Computed values

At the r2SCAN level, a film of crystalline Ti₃Ru on a-ZrO₂ (remark: a learned potential made the glass; this method failed its lab check) shows an EWF of 3.526 eV.
According to r2SCAN, Mg3Zr on amorphous SiO2 (remark: a learned potential made the glass) has an EWF of 3.345 eV and a Φm,vac (separated metal slab) of 3.339 eV.
At the r2SCAN level, a film of crystalline RuW on a-Al₂O₃, interfacial oxygen 4.5 nm⁻² (remark: a learned potential made the glass; this method failed its lab check) shows an EWF of 4.942 eV.
According to r2SCAN, a film of largely disordered Pb₃Ir on a-Al₂O₃, interfacial oxygen 2 nm⁻² (remark: a learned potential made the glass; this method failed its lab check) has an EWF of 4.234 eV.
According to r2SCAN, a film of crystalline RuW on a-HfO₂, interfacial oxygen 4.5 nm⁻² (remark: a learned potential made the glass; this method failed its lab check) has an EWF of 4.604 eV.
According to r2SCAN, a film of Ni₃Si on a-ZrO₂ (remark: a learned potential made the glass; this method failed a lab check: effective work function on HfO₂) has an EWF of 4.417 eV.
At the r2SCAN level, a film of HfPt on a-HfSiO₄ (remark: a learned potential made the glass; this method failed a lab check: effective work function on HfO₂) shows an EWF of 4.117 eV.
According to r2SCAN, a film of IrNb on a-Al₂O₃ (remark: a learned potential made the glass; this method failed a lab check: effective work function on HfO₂) has an EWF of 4.086 eV.
At the r2SCAN level, a film of TiZn on a-ZrO₂ (remark: a learned potential made the glass; this method failed a lab check: effective work function on HfO₂) shows an EWF of 3.856 eV.
At the r2SCAN level, a film of largely disordered Al₃Ir on a-HfO₂, interfacial oxygen 7 nm⁻² (remark: a learned potential made the glass; this method failed its lab check) shows an EWF of 3.517 eV.
At the r2SCAN level, a film of NiTa on a-HfO₂ (remark: a learned potential made the glass; this method failed a lab check: effective work function on HfO₂) shows an EWF of 3.869 eV.
At the r2SCAN level, a film of crystalline Ir₃Zn on a-HfO₂, interfacial oxygen 4.5 nm⁻² (remark: a learned potential made the glass; this method failed its lab check) shows an EWF of 5.492 eV.
At the r2SCAN level, Ti3Fe on amorphous ZrO2 (remark: a learned potential made the glass; this method failed a lab check: effective work function on HfO₂) shows an EWF of 3.727 eV.
According to r2SCAN, a film of W₃Re on a-HfSiO₄ (remark: a learned potential made the glass; this method failed a lab check: effective work function on HfO₂) has an EWF of 4.339 eV.
According to r2SCAN, crystalline NbAlN2 on amorphous ZrO2 with 4.5 O/nm² between them (remark: a learned potential made the glass; this method failed its lab check) has an EWF of 4.063 eV.
At the r2SCAN level, a film of crystalline TaAlC₂ on a-HfO₂, interfacial oxygen 4.5 nm⁻² (remark: a learned potential made the glass; this method failed its lab check) shows an EWF of 3.688 eV.
According to r2SCAN, a film of largely disordered PdZr on a-ZrO₂, interfacial oxygen 7 nm⁻² (remark: a learned potential made the glass; this method failed its lab check) has an EWF of 3.861 eV.
At the r2SCAN level, Mn3Zr on amorphous Al2O3 (remark: a learned potential made the glass; this method failed a lab check: effective work function on HfO₂) shows an EWF of 3.726 eV.
According to r2SCAN, a film of crystalline Hf₃ZrN₄ on a-Al₂O₃ (remark: a learned potential made the glass; this method failed its lab check) has an EWF of 5.342 eV.
At the r2SCAN level, crystalline HfTiN2 on amorphous Al2O3 with 4.5 O/nm² between them (remark: a learned potential made the glass; this method failed its lab check) shows an EWF of 4.754 eV.
At the r2SCAN level, a film of HfV on a-Al₂O₃ (remark: a learned potential made the glass; this method failed a lab check: effective work function on HfO₂) shows an EWF of 3.618 eV.
According to r2SCAN, a film of crystalline Zr₃HfC₄ on a-HfO₂ (remark: a learned potential made the glass; this method failed its lab check) has an EWF of 4.575 eV.
At the r2SCAN level, Mo3Os on amorphous Al2O3 (remark: a learned potential made the glass; this method failed a lab check: effective work function on HfO₂) shows an EWF of 3.920 eV.
At the r2SCAN level, crystalline TaWC2 on amorphous ZrO2 (remark: a learned potential made the glass; this method failed its lab check) shows an EWF of 4.017 eV.